DFT results

* one bromine atom introduced into the amorphous Ti37Al27C36 structure, avg. over cells, w/o ZPE: RPBE on rescaled r2SCAN geometries (remark: not checked against measurements; the chain of hops may not join up in DFT; for H in metallic glasses such barriers are mostly above the measured ones; a learned potential made the glass) E_a,perm (per atom, vs. Br2 gas) 3.42 eV
* one fluorine atom introduced into the amorphous Ru70Ta30 structure, in one cell, at the highest saddle of the easiest endless path, with nearby atoms Ru 2.06, Ta 2.07, Ru 2.17, Ta 2.61 Å away, without zero-point energy: PBEsol on rescaled r2SCAN geometries (remark: not checked against measurements; an unconverged hop may be higher; for H in metallic glasses such barriers are mostly above the measured ones; a learned potential made the glass) E_a,perm (per atom, vs. F2 gas) -0.07 eV, E_a,diff 1.75 eV